| compound | case | theory | remark | result |
|---|---|---|---|---|
| adsorbed AlH(CH₃) on Al-terminated RuAl(100) | - | optB88-vdW//rev-vdW-DF2 | the same calculation in rev-vdW-DF2 missed its lab check | formation energy (against Al(s) and CH4(g)) 0.05 eV |
| hydroxylated wurtzite ZnO(10-10), with 3.0 terminal OH, 3.0 bridging OH and 3.0 H2O per nm² | surface O atom (bonded to H and 3 Zn; donating an H bond to O; 1.6 Å below the surface's top heavy atom; one of 4 alike) | r2SCAN+rVV10 | - | bond length O-H 0.99 Å; shortest bond length O-Zn 2.01 Å; longest bond length O-Zn 2.04 Å; hydrogen-bond length from H to its acceptor (donated to O) 1.77 Å |
| dissociation of adsorbed AlH(N(CH₃)₃) into adsorbed AlH and adsorbed N(CH₃)₃ on Al-terminated Al₃Ta(110) | - | rev-vdW-DF2 | this method missed its lab check | activation barrier from the adsorbed reactant 0.71 eV |
| gaseous TiClBr | name: bromochlorotitanium | PBE0-D3(BJ)//ωB97X-D3(BJ) | not checked against measurements | adiabatic ionization energy 8.01 eV; vertical electron affinity 1.13 eV |